Relaxed structures from a DFT study of these cases:
- Si on Al's site with added H near the interface of amorphous Al2O3 on amorphous InGaZnO4
- Si on Al's site near the interface of amorphous Al2O3 on amorphous InGaZnO4

They can include metastable forms and reference structures, such as a clean host or a free molecule. Learned potentials proposed many of the starting structures, and made any amorphous part.

A periodic cell (Al51Ga20HIn20O158SiZn20, charge +2), relaxed in r2SCAN:
271
Lattice="11 0 0 0 11 0 0 0 25.6374" pbc="T T T"
O 7.561 9.494 0.224
O 0.262 9.924 0.247
Ga 8.284 3.76 0.32
In 2.564 3.952 0.514
O 5.676 7.196 0.643
Zn 6.937 0.264 0.695
Zn 3.528 0.549 0.671
Ga 5.679 5.311 1.071
O 8.954 5.34 1.093
In 3.555 7.52 1.087
O 1.376 7.73 1.145
In 9.396 9.099 1.054
O 5.842 3.239 1.171
In 10.937 6.15 1.171
O 3.827 5.39 1.336
O 9.073 2.67 1.612
O 3.316 9.844 1.622
O 0.399 0.976 1.749
O 3.082 2.201 1.665
Zn 10.98 2.903 1.65
Zn 1.44 9.654 1.852
O 0.918 4.486 2.2
O 5.814 0.305 2.371
O 9.633 7.559 2.538
O 8.77 10.622 2.457
Ga 5.762 2.139 2.574
O 6.372 5.575 2.859
Zn 8.429 5.833 2.944
Ga 10.343 0.319 3.086
O 4.258 7.72 3.099
Ga 2.825 2.033 3.461
Zn 8.837 2.897 3.507
O 0.382 9.75 3.515
In 4.23 9.903 3.516
O 7.127 2.136 3.833
O 1.022 6.726 3.752
O 4.576 2.711 3.907
Zn 4.952 4.721 3.952
Ga 1.312 4.884 3.998
Ga 10.711 8.004 3.98
In 7.336 10.942 4.109
O 2.897 0.397 4.256
O 9.358 4.57 4.252
Zn 2.841 7.141 4.289
In 6 7.344 4.269
O 1.616 3.025 4.378
O 10.084 1.484 4.492
O 5.986 9.412 4.49
O 3.187 5.212 4.602
O 7.903 6.911 4.958
Zn 1.556 10.202 5.074
O 2.922 8.852 5.156
O 8.722 10.066 5.444
Ga 5.754 2.47 5.481
O 6.16 4.293 5.527
Zn 0.147 2.939 5.68
O 10.622 8.161 5.789
In 8.273 5.018 5.937
O 6.631 0.949 5.964
O 0.846 4.915 5.955
O 5.053 6.861 6.128
In 2.805 4.099 6.426
In 9.729 0.535 6.452
In 8.603 8.242 6.524
O 4.191 2.409 6.617
Zn 0.259 6.564 6.732
O 0.763 10.756 6.769
In 3.868 8.32 6.941
Zn 2.808 0.955 7.052
O 9.788 2.601 7.074
O 1.552 2.522 7.196
Zn 5.681 5.407 7.314
O 4.159 10.425 7.318
O 9.358 6.349 7.364
O 1.703 7.71 7.635
In 6.364 10.858 7.671
O 7.458 4.421 7.777
O 7.042 8.856 7.787
Ga 0.776 9.318 7.942
O 4.029 4.565 8.12
O 8.463 0.416 8.165
In 8.114 2.558 8.492
Ga 4.437 2.711 8.559
O 6.106 1.891 8.667
In 0.263 3.016 8.787
O 10.149 9.096 8.83
Zn 8.53 5.578 8.997
O 3.342 1.189 9.126
O 4.198 8.336 9.056
O 5.994 6.139 9.217
Ga 3.877 10.236 9.225
O 1.962 9.793 9.36
O 9.462 3.857 9.637
Zn 2.213 7.621 9.572
In 6.327 8.178 9.624
O 10.924 1.207 9.801
O 5.69 10.419 9.845
In 9.377 10.873 10.012
Zn 1.673 0.551 10.113
O 1.69 3.856 10.05
Ga 4.634 5.287 10.117
O 8.334 7.101 10.273
Ga 10.015 7.934 10.345
O 4.573 3.422 10.384
O 0.494 6.906 10.439
Zn 6.134 1.309 10.567
O 8.092 1.49 10.604
O 3.179 6.383 10.696
Ga 2.953 2.986 11.2
O 9.739 9.389 11.535
In 9.199 2.896 11.601
In 1.237 5.282 11.571
O 2.28 1.371 11.734
Zn 7.386 6.16 11.827
Ga 4.242 7.498 11.843
O 3.416 9.372 11.765
O 5.407 5.891 11.888
O 5.885 8.493 11.896
O 5.246 1.295 12.256
O 0.027 3.331 12.35
Zn 5.038 10.379 12.285
O 8.223 4.554 12.388
O 2.819 4.2 12.573
H 8.551 8.227 12.628
O 10.169 0.754 12.895
Ga 0.911 1.479 12.926
O 8.102 7.581 13.206
Ga 10.562 9.875 13.234
Ga 2.41 9.065 13.278
Zn 4.354 4.967 13.353
O 0.663 8.305 13.386
O 0.421 5.568 13.512
O 3.391 7.33 13.45
Ga 5.945 2.12 13.707
O 7.805 2.195 13.749
Ga 6.538 8.407 13.727
O 1.376 10.693 13.795
Al 7.843 4.06 14.028
O 6.215 10.169 14.039
Al 0.09 3.945 14.12
O 5.962 3.981 14.056
O 0.998 2.451 14.415
Al 0.604 6.952 14.518
O 9.517 9.897 14.775
In 9.257 1.073 14.893
O 9.45 3.762 14.863
O 7.612 5.658 15.032
O 3.16 9.254 15.037
O 5.733 7.526 15.204
O 5.295 1.457 15.343
O 4.108 5.663 15.331
Al 3.643 7.48 15.299
O 1.947 6.742 15.597
O 10.169 7.11 15.575
Al 1.94 10.426 15.553
Al 6.14 10.91 15.643
Al 5.825 5.571 15.734
O 3.061 3.383 15.861
O 0.659 4.27 16.032
Si 8.707 6.453 15.998
Al 1.425 2.498 16.129
Al 2.448 5.044 16.064
O 7.754 0.343 16.236
Al 9.883 8.93 16.241
O 2.234 0.947 16.3
O 0.586 9.54 16.325
Al 4.569 2.717 16.43
O 8.203 8.004 16.393
O 10.526 1.87 16.523
Al 9.823 3.576 16.683
O 5.755 4.026 16.73
O 5.55 9.68 16.751
Al 6.459 8.095 16.917
O 8.938 5.24 17.098
O 8.086 2.86 17.247
O 3.919 7.657 17.262
O 6.568 6.272 17.37
Al 7.234 4.357 17.636
O 2.781 10.16 17.739
Al 7.849 1.188 17.792
O 2.483 5.232 17.833
O 4.276 1.903 17.941
Al 4.226 9.289 17.854
Al 1.067 9.576 18.046
O 1.531 2.577 18.054
Al 2.631 1.02 18.161
O 10.118 9.08 18.345
Al 2.733 6.874 18.363
O 10.297 3.539 18.49
O 6.45 0.518 18.637
Al 10.859 1.788 18.622
O 1.353 7.941 18.57
O 9.292 0.817 18.734
Al 1.156 4.307 18.663
O 6.725 8.445 18.672
O 0.843 0.185 18.788
O 0.101 5.74 18.892
Al 7.198 6.754 19.165
O 7.519 4.741 19.331
Al 9.46 5.04 19.3
O 8.94 6.835 19.345
Al 10.69 7.424 19.27
Al 5.094 1.492 19.496
O 4.562 9.316 19.633
Al 9.469 10.28 19.585
Al 6.372 9.936 19.786
O 3.31 0.871 19.911
O 3.457 6.724 19.961
O 5.938 6.351 20.349
O 0.435 1.912 20.416
O 5.989 2.793 20.447
O 1.87 4.238 20.351
O 7.997 10.133 20.468
Al 0.973 0.189 20.686
Al 6.126 4.602 20.83
Al 4.848 7.739 20.766
O 2.054 9.739 20.82
O 5.561 0.331 20.878
O 9.784 4.689 20.991
O 0.101 7.471 20.995
O 10.451 10.319 21.011
Al 3.747 10.437 20.964
Al 2.942 5.463 21.084
O 6.219 8.749 21.435
Al 1.278 2.983 21.482
O 4.365 4.55 21.648
Al 6.593 1.645 21.83
Al 1.654 8.178 21.775
Al 0.061 5.784 21.857
O 3.615 8.273 22.005
Al 7.592 9.608 22.12
O 1.827 6.295 22.169
O 8.254 2.341 22.26
O 7.178 4.856 22.314
Al 8.855 4.192 22.428
O 0.98 0.465 22.493
O 2.676 2.44 22.495
O 0.463 3.986 22.657
Al 10.596 10.236 22.837
O 3.854 10.927 22.763
Al 4.12 3.349 22.933
O 6.978 0.091 22.992
O 9.061 9.079 22.972
O 5.594 2.383 23.128
O 9.777 5.947 23.11
Al 2.444 0.839 23.296
O 0.761 8.867 23.269
O 5.011 6.45 23.563
Al 4.132 7.922 23.641
Al 6.564 5.774 23.716
Al 5.34 10.838 23.749
Al 9.266 7.472 23.774
Al 8.704 1.724 23.881
O 9.999 0.533 24.17
O 9.312 3.545 24.21
O 7.565 7.181 24.194
O 5.351 9.131 24.246
Al 0.101 3.94 24.348
O 4.046 3.473 24.696
O 2.816 8.06 24.773
O 2.126 0.531 24.958
Al 5.704 2.646 25.027
Al 1.031 8.41 25.018
O 6.682 4.619 25.096
O 5.189 0.813 25.241
O 7.495 1.959 25.182
O 0.99 5.158 25.23
O 10.258 7.678 25.233
Al 6.546 8.238 25.206
O 0.578 2.582 25.359
Al 0.427 0.75 25.508

A periodic cell (Al51Ga20HIn20O158SiZn20, charge +2), relaxed in r2SCAN:
271
Lattice="11 0 0 0 11 0 0 0 25.6374" pbc="T T T"
O 7.571 9.495 0.231
O 0.274 9.924 0.242
Ga 8.299 3.764 0.322
In 2.58 3.965 0.516
Zn 6.954 0.269 0.698
Zn 3.546 0.556 0.694
O 5.697 7.2 0.663
Ga 5.697 5.316 1.077
O 8.969 5.343 1.096
In 3.576 7.528 1.096
O 1.391 7.731 1.15
In 9.407 9.1 1.058
O 5.855 3.249 1.173
In 10.948 6.153 1.177
O 3.844 5.397 1.351
O 9.093 2.676 1.615
Zn -0.001 2.907 1.647
O 3.326 9.851 1.645
O 0.415 0.979 1.748
O 3.094 2.211 1.671
Zn 1.449 9.654 1.848
O 0.933 4.492 2.196
O 5.826 0.309 2.375
O 9.636 7.563 2.549
O 8.78 10.627 2.458
Ga 5.778 2.144 2.569
O 6.398 5.587 2.867
Zn 8.445 5.835 2.944
Ga 10.354 0.329 3.082
O 4.291 7.728 3.106
Ga 2.848 2.046 3.467
Zn 8.852 2.913 3.507
O 0.384 9.752 3.51
In 4.249 9.912 3.533
O 1.03 6.734 3.745
O 7.145 2.145 3.825
O 4.597 2.73 3.898
Zn 4.971 4.739 3.952
Ga 1.326 4.895 3.993
Ga 10.715 8.007 3.992
In 7.361 10.947 4.115
O 2.924 0.42 4.291
O 9.371 4.584 4.258
Zn 2.854 7.149 4.264
In 6.036 7.358 4.284
O 1.628 3.037 4.368
O 10.095 1.492 4.489
O 6.005 9.425 4.505
O 3.202 5.224 4.596
O 7.931 6.938 5.002
O 2.928 8.857 5.141
Zn 1.562 10.204 5.051
Ga 5.783 2.483 5.463
O 6.187 4.303 5.526
O 8.741 10.073 5.468
Zn 0.153 2.955 5.66
O 10.656 8.167 5.803
O 0.858 4.925 5.947
O 6.659 0.964 5.951
In 8.294 5.036 5.952
O 5.074 6.859 6.13
In 2.82 4.112 6.414
In 9.756 0.554 6.457
O 4.207 2.416 6.582
In 8.651 8.264 6.583
Zn 0.28 6.56 6.748
O 0.787 10.764 6.748
In 3.862 8.302 6.924
Zn 2.817 0.961 6.976
O 9.787 2.633 7.056
O 1.563 2.537 7.165
Zn 5.693 5.409 7.317
O 4.197 10.422 7.271
O 9.382 6.349 7.39
O 1.734 7.696 7.629
In 6.384 10.864 7.646
O 7.463 4.436 7.791
O 7.056 8.874 7.821
Ga 0.773 9.296 7.895
O 4.048 4.556 8.114
O 8.473 0.429 8.159
In 8.128 2.573 8.487
Ga 4.453 2.703 8.515
O 6.115 1.869 8.633
O 10.131 9.057 8.743
In 0.281 3.062 8.753
Zn 8.529 5.592 9.02
O 4.201 8.34 9.032
O 3.347 1.194 9.066
Ga 3.864 10.246 9.149
O 6.004 6.14 9.234
O 1.963 9.803 9.306
O 9.488 3.889 9.636
Zn 2.235 7.652 9.595
In 6.312 8.175 9.629
O 10.942 1.225 9.685
O 5.632 10.422 9.9
Zn 1.67 0.572 10.038
O 1.732 3.848 10.028
In 9.397 10.919 10.001
Ga 4.669 5.266 10.14
O 8.327 7.103 10.32
Ga 10.021 7.934 10.314
O 4.636 3.389 10.362
O 0.512 6.91 10.422
Zn 6.136 1.388 10.559
O 8.091 1.56 10.566
O 3.202 6.356 10.693
Ga 3 2.969 11.161
O 9.816 9.431 11.414
In 9.221 2.934 11.595
In 1.297 5.277 11.552
O 2.329 1.347 11.674
O 3.336 9.269 11.725
O 5.426 5.872 11.931
Zn 7.41 6.195 11.889
Ga 4.226 7.431 11.906
O 5.85 8.505 11.953
Zn 4.934 10.351 11.984
O 5.257 1.199 12.249
O 0.065 3.347 12.335
O 8.251 4.579 12.463
O 2.877 4.149 12.552
O 10.213 0.791 12.659
Ga 0.94 1.493 12.829
Ga 10.526 9.881 13.118
Ga 2.352 9.039 13.272
Zn 4.433 4.809 13.394
O 0.597 8.299 13.38
O 0.551 5.522 13.489
O 3.337 7.333 13.482
O 8.005 7.565 13.473
Ga 6.019 1.876 13.74
O 7.868 2.113 13.728
Ga 6.446 8.554 13.746
O 1.336 10.696 13.729
O 5.949 3.742 13.991
Al 0.084 3.945 14.124
Al 7.777 3.989 14.058
O 6.358 10.285 14.173
O 0.828 2.325 14.428
Al 0.541 6.927 14.496
O 9.48 10.098 14.615
In 9.487 1.229 14.737
O 9.43 3.689 14.881
Si 8.434 7.002 14.941
O 7.488 5.617 15.06
O 3.011 9.233 15.068
O 5.672 7.589 15.249
O 4.094 5.663 15.33
O 9.97 6.775 15.26
Al 3.561 7.481 15.319
O 5.535 1.437 15.515
Al 1.806 10.447 15.509
O 1.871 6.717 15.615
O 3.082 3.347 15.812
Al 6.326 10.873 15.822
Al 5.778 5.712 15.875
O 0.673 4.211 15.998
Al 2.439 5.019 16.041
Al 1.438 2.468 16.122
O 8.139 8.222 16.088
O 2.255 0.927 16.272
O 0.346 9.764 16.337
Al 4.622 2.729 16.427
Al 9.474 9.608 16.358
O 8.07 10.989 16.509
O 10.53 1.817 16.569
Al 9.826 3.493 16.715
O 5.752 4.093 16.741
H 9.311 5.862 16.848
O 5.528 9.681 16.819
Al 6.513 8.149 16.935
O 8.057 2.787 17.228
O 8.972 5.053 17.259
O 3.83 7.649 17.255
O 6.569 6.36 17.413
Al 7.255 4.337 17.625
O 2.467 5.213 17.812
Al 4.155 9.273 17.845
O 2.706 10.14 17.754
Al 7.932 1.164 17.89
O 4.277 1.922 17.937
Al 0.951 9.615 18.012
Al 2.645 1.002 18.149
O 1.559 2.553 18.052
Al 2.631 6.875 18.339
O 9.995 9.193 18.38
O 10.347 3.49 18.531
O 1.244 7.964 18.49
O 6.462 0.536 18.62
Al 10.91 1.781 18.71
Al 1.166 4.285 18.672
O 6.842 8.501 18.674
O 0.832 0.183 18.843
O 9.319 0.9 18.904
O 0.11 5.728 18.888
Al 7.198 6.77 19.151
Al 10.648 7.422 19.25
O 7.479 4.715 19.337
Al 9.461 5.007 19.275
O 8.939 6.805 19.318
Al 5.097 1.499 19.488
O 4.577 9.3 19.612
Al 9.462 10.328 19.685
Al 6.385 9.937 19.79
O 3.325 0.86 19.895
O 3.395 6.753 19.932
O 5.916 6.367 20.319
O 1.888 4.235 20.351
O 0.491 1.902 20.474
O 5.977 2.787 20.46
O 7.979 10.197 20.533
Al 0.997 0.172 20.733
Al 4.829 7.745 20.745
Al 6.132 4.609 20.803
O 2.082 9.731 20.845
O 5.56 0.325 20.866
O 9.776 4.688 20.98
O 0.098 7.475 20.969
Al 3.77 10.445 20.96
Al 2.939 5.482 21.072
O 10.471 10.314 21.074
O 6.217 8.745 21.429
Al 1.316 3 21.507
O 4.366 4.575 21.64
Al 6.59 1.642 21.838
Al 0.051 5.789 21.84
Al 1.654 8.169 21.775
O 3.623 8.236 22.012
O 1.814 6.295 22.162
Al 7.572 9.608 22.154
O 8.254 2.341 22.267
O 7.177 4.866 22.301
Al 8.852 4.192 22.42
O 1.006 0.441 22.542
O 2.701 2.445 22.516
O 0.471 3.999 22.657
O 3.871 10.923 22.768
Al 4.139 3.377 22.937
Al 10.605 10.23 22.883
O 6.96 0.095 23.009
O 9.053 9.084 23
O 5.605 2.403 23.136
O 9.777 5.952 23.101
Al 2.473 0.843 23.319
O 0.756 8.838 23.278
O 5.013 6.43 23.607
Al 4.144 7.906 23.648
Al 6.575 5.77 23.716
Al 9.274 7.472 23.783
Al 5.339 10.831 23.772
Al 8.716 1.735 23.888
O 10.004 0.538 24.189
O 9.322 3.551 24.209
O 7.572 7.178 24.2
Al 0.111 3.95 24.347
O 5.363 9.12 24.252
O 4.061 3.491 24.703
O 2.832 8.065 24.784
O 2.151 0.539 24.98
Al 5.716 2.655 25.028
Al 1.044 8.399 25.024
O 6.703 4.619 25.098
O 7.507 1.962 25.19
O 1.002 5.167 25.231
O 10.264 7.673 25.246
Al 6.559 8.234 25.216
O 5.197 0.82 25.252
O 0.591 2.588 25.355
Al 0.445 0.756 25.511

A periodic cell (Al51Ga20HIn20O158SiZn20, charge +2), relaxed in r2SCAN:
271
Lattice="11 0 0 0 11 0 0 0 25.6374" pbc="T T T"
O 7.56 9.481 0.226
O 0.259 9.907 0.241
Ga 8.286 3.747 0.316
In 2.566 3.945 0.51
O 5.677 7.186 0.649
Zn 6.934 0.25 0.698
Zn 3.523 0.54 0.674
Ga 5.68 5.301 1.073
O 8.953 5.329 1.089
In 3.556 7.513 1.095
O 1.373 7.716 1.146
In 9.395 9.086 1.055
O 5.833 3.23 1.172
In 10.935 6.136 1.168
O 3.827 5.381 1.341
O 9.076 2.662 1.613
Zn 10.985 2.888 1.644
O 3.313 9.835 1.628
O 0.394 0.959 1.743
O 3.071 2.193 1.664
Zn 1.436 9.645 1.848
O 0.916 4.476 2.197
O 5.812 0.297 2.375
O 9.627 7.547 2.54
O 8.767 10.611 2.46
Ga 5.765 2.131 2.575
O 6.377 5.571 2.862
Zn 8.428 5.823 2.938
Ga 10.34 0.312 3.086
O 4.264 7.715 3.105
Ga 2.825 2.03 3.462
Zn 8.839 2.898 3.506
O 0.377 9.741 3.512
In 4.231 9.9 3.521
O 1.024 6.723 3.747
O 7.131 2.132 3.831
O 4.576 2.71 3.903
Zn 4.955 4.72 3.95
Ga 1.315 4.883 3.992
Ga 10.708 7.995 3.98
In 7.337 10.937 4.113
O 2.896 0.395 4.261
O 9.354 4.572 4.253
Zn 2.842 7.14 4.289
In 6.006 7.343 4.279
O 1.621 3.027 4.381
O 10.089 1.484 4.489
O 5.986 9.41 4.496
O 3.19 5.212 4.599
O 7.905 6.92 4.983
Zn 1.55 10.195 5.068
O 2.92 8.85 5.158
Ga 5.747 2.47 5.479
O 6.161 4.289 5.531
O 8.727 10.073 5.455
Zn 0.142 2.95 5.675
O 10.629 8.161 5.788
O 0.844 4.921 5.949
In 8.277 5.025 5.944
O 6.615 0.944 5.954
O 5.051 6.86 6.134
In 2.801 4.101 6.418
In 9.734 0.551 6.452
In 8.62 8.255 6.547
O 4.179 2.408 6.61
Zn 0.262 6.565 6.737
O 0.769 10.761 6.767
In 3.86 8.316 6.945
Zn 2.789 0.954 7.046
O 9.776 2.623 7.068
O 1.543 2.535 7.195
Zn 5.683 5.408 7.314
O 4.159 10.423 7.32
O 9.365 6.353 7.376
O 1.704 7.71 7.638
In 6.353 10.868 7.667
O 7.458 4.44 7.785
O 7.042 8.872 7.797
Ga 0.763 9.314 7.937
O 4.027 4.569 8.117
O 8.451 0.435 8.153
In 8.11 2.577 8.495
Ga 4.423 2.708 8.549
O 6.096 1.895 8.649
In 0.255 3.045 8.783
O 10.123 9.076 8.792
Zn 8.539 5.595 9.009
O 3.331 1.188 9.112
O 4.197 8.337 9.059
O 5.993 6.141 9.226
Ga 3.864 10.234 9.222
O 1.948 9.792 9.359
Zn 2.188 7.622 9.58
In 6.323 8.18 9.617
O 9.456 3.878 9.654
O 10.924 1.221 9.751
O 5.664 10.43 9.883
In 9.377 10.9 9.985
Zn 1.66 0.563 10.095
O 1.686 3.866 10.052
Ga 4.616 5.285 10.097
O 8.32 7.114 10.31
O 4.568 3.422 10.374
O 0.469 6.903 10.444
Ga 10.001 7.959 10.369
Zn 6.128 1.347 10.553
O 8.084 1.527 10.583
O 3.167 6.379 10.686
Ga 2.952 2.998 11.203
O 9.821 9.465 11.468
In 9.175 2.914 11.628
In 1.204 5.272 11.579
O 2.269 1.383 11.717
O 3.429 9.352 11.743
Zn 7.361 6.165 11.809
Ga 4.231 7.476 11.836
O 5.396 5.88 11.891
O 5.903 8.461 11.884
O 5.214 1.322 12.227
Zn 5.021 10.409 12.196
O 0.014 3.35 12.358
O 8.262 4.62 12.447
O 2.813 4.213 12.575
O 10.16 0.791 12.865
Ga 0.902 1.497 12.911
Ga 10.543 9.894 13.187
O 0.669 8.321 13.33
Ga 2.41 9.076 13.252
Zn 4.354 4.957 13.377
O 3.381 7.328 13.448
O 0.384 5.568 13.524
O 8.072 7.599 13.48
Ga 5.929 2.112 13.687
O 7.793 2.196 13.69
Ga 6.443 8.473 13.688
O 1.376 10.705 13.762
O 5.958 3.962 14.04
O 6.153 10.221 14.012
Al 0.067 3.942 14.147
Al 7.824 4.051 14.053
O 0.991 2.45 14.416
Al 0.602 6.984 14.475
O 9.576 9.971 14.771
In 9.252 1.11 14.868
O 9.427 3.691 14.893
Si 8.462 7.074 14.963
O 3.14 9.251 15.021
O 7.62 5.654 15.079
O 5.696 7.538 15.202
O 5.296 1.476 15.337
Al 3.616 7.481 15.301
O 4.095 5.668 15.351
O 10.059 7.208 15.38
Al 1.923 10.435 15.509
O 1.907 6.736 15.591
Al 6.122 10.923 15.641
Al 5.813 5.635 15.805
O 3.057 3.383 15.859
O 0.644 4.248 16.048
Al 1.432 2.477 16.129
Al 2.429 5.039 16.067
O 8.098 8.212 16.134
O 7.746 0.349 16.215
O 2.257 0.93 16.286
Al 9.874 9.021 16.271
O 0.606 9.531 16.318
Al 4.578 2.737 16.424
O 10.543 1.825 16.533
Al 9.828 3.505 16.717
O 5.763 4.053 16.725
O 5.527 9.688 16.746
Al 6.477 8.129 16.911
H 9.254 5.941 17.023
O 8.072 2.831 17.274
O 8.965 5.065 17.285
O 3.88 7.655 17.261
O 6.558 6.316 17.393
Al 7.236 4.352 17.647
Al 7.847 1.159 17.791
O 2.473 5.218 17.834
O 2.793 10.159 17.763
O 4.3 1.909 17.933
Al 4.225 9.275 17.859
Al 1.094 9.562 18.03
Al 2.663 1.012 18.149
O 1.556 2.539 18.053
O 10.067 9.06 18.278
Al 2.715 6.858 18.37
O 10.338 3.462 18.536
O 6.451 0.495 18.64
Al 10.879 1.734 18.636
O 1.326 7.924 18.562
O 9.292 0.782 18.728
Al 1.152 4.268 18.663
O 6.781 8.476 18.654
O 0.831 0.14 18.797
O 0.087 5.705 18.86
Al 7.187 6.758 19.148
Al 9.446 4.983 19.283
O 8.934 6.803 19.314
Al 10.678 7.383 19.257
O 7.467 4.717 19.358
Al 5.105 1.482 19.494
O 4.578 9.29 19.634
Al 9.465 10.248 19.576
Al 6.384 9.929 19.791
O 3.331 0.857 19.897
O 3.439 6.715 19.965
O 5.932 6.361 20.345
O 0.457 1.866 20.427
O 1.863 4.219 20.351
O 5.981 2.775 20.457
O 8.004 10.13 20.484
Al 0.975 0.145 20.691
Al 6.132 4.597 20.814
Al 4.842 7.73 20.777
O 2.075 9.714 20.819
O 5.566 0.314 20.882
O 9.771 4.674 20.983
O 0.102 7.439 20.976
O 10.46 10.264 20.999
Al 3.762 10.431 20.959
Al 2.936 5.446 21.084
O 6.22 8.741 21.441
Al 1.28 2.96 21.481
O 4.363 4.538 21.643
Al 6.59 1.633 21.833
Al 1.658 8.15 21.772
Al 0.055 5.759 21.851
O 3.612 8.242 22.016
Al 7.59 9.597 22.13
O 1.819 6.27 22.171
O 8.25 2.326 22.259
O 7.173 4.844 22.311
Al 8.848 4.175 22.425
O 0.98 0.419 22.498
O 2.675 2.417 22.496
O 0.453 3.961 22.65
Al 10.593 10.203 22.836
O 3.857 10.909 22.761
Al 4.119 3.334 22.928
O 6.979 0.081 23.002
O 9.059 9.059 22.976
O 5.591 2.367 23.133
O 9.776 5.928 23.107
Al 2.443 0.814 23.296
O 0.755 8.83 23.264
O 5.008 6.431 23.578
Al 6.562 5.757 23.716
Al 4.133 7.903 23.652
Al 9.265 7.451 23.777
Al 5.339 10.825 23.754
Al 8.697 1.704 23.88
O 9.994 0.513 24.165
O 9.307 3.529 24.209
O 7.564 7.164 24.197
O 5.352 9.117 24.249
Al 0.097 3.922 24.343
O 4.043 3.463 24.692
O 2.816 8.049 24.781
O 2.124 0.515 24.958
Al 5.701 2.635 25.028
Al 1.03 8.39 25.017
O 6.682 4.604 25.097
O 5.185 0.801 25.246
O 7.493 1.945 25.186
O 0.988 5.141 25.225
O 10.255 7.659 25.236
Al 6.547 8.223 25.209
O 0.573 2.563 25.353
Al 0.422 0.733 25.502
